First-principles data

crystal  symmetry  system  functional  remark  ⁹¹Zr Fermi contact term A_iso [MHz]
monoclinic zirconia  -  point defect Cr_Zr, charge -1, spin 3/2, about C1 symmetry, nucleus: Zr with 7 O at 2.05 to 2.27 Å, 3.12 Å from the atom with the most spin  HSE  hardly checked against measurements for such a metal; the isotropic part is numerically unsure by about 3 MHz; the isotropic part lacks core polarization  -3.91
ordered Hf₀.₅Zr₀.₅O₂  Pc  Al_Zr-Ga_Hf pair, polar orthorhombic phase, Hf and Zr in alternate (001) planes, charge -1, spin 1/2, about C1 symmetry, nucleus: Zr with 7 O at 2.01 to 2.42 Å, 2.42 Å from the atom with the most spin  PBEsol on HSE06 geometries  this charge is never the stable one; the isotropic part is numerically unsure by about 3 MHz; the isotropic part lacks core polarization  6.39
cubic yttrium oxide  Ia-3  Al_Y-Zr_Y pair, charge 0, spin 1/2, on the Y site with 6 O at a mean 2.28 Å and the Y site with 6 O at a mean 2.28 Å, about C1 symmetry, nucleus: Zr with 6 O at 2.01 to 2.23 Å, part of the defect, 6.01 Å from the atom with the most spin  HSE  hardly checked against measurements for such a metal; the isotropic part is numerically unsure by about 3 MHz; the isotropic part lacks core polarization  -0.22
alpha-quartz silica  P3₂21  Sn_Si-Zr_Si pair, charge +1, spin 1/2, about C1 symmetry, nucleus: Zr with 6 O at 1.89 to 2.74 Å, part of the defect, 2.33 Å from the atom with the most spin  HSE  the isotropic part is numerically unsure by about 3 MHz; the isotropic part lacks core polarization  12.2
monoclinic HfO2  P21/c  Nb on Hf's site next to Zr on Hf's site, charge 0, spin 1/2, about C1 symmetry, nucleus: Zr with 7 O at 2.04 to 2.27 Å, part of the defect, 3.92 Å from the atom with the most spin  DD-PBE0 on HSE06 geometries  hardly checked against measurements for such a metal; the isotropic part is numerically unsure by about 3 MHz; the isotropic part lacks core polarization  -0.83
zircon-type ZrSiO₄  -  F_O-Hᵢ pair, charge -1, spin 1/2, about C1 symmetry, nucleus: Zr with 7 O at 2.19 to 2.35 Å and 1 F at 2.30 Å, with the most spin  r2SCAN on HSE06 geometries  hardly checked against measurements for such a metal; much of the isotropic part may be the PAW potential's error; the isotropic part is numerically unsure by about 3 MHz; the orbital term is left out, and may be large; the isotropic part lacks core polarization; in a test radical the isotropic part was over 25% off the all-electron value  136
α-Al2O3  R-3c  Ge on Al's site next to Zr on Al's site, charge -1, spin 1/2, about C3 symmetry, nucleus: Zr with 6 O at 2.01 to 2.18 Å, part of the defect, 2.68 Å from the atom with the most spin  HSE  the isotropic part is numerically unsure by about 3 MHz; the isotropic part lacks core polarization  -27.6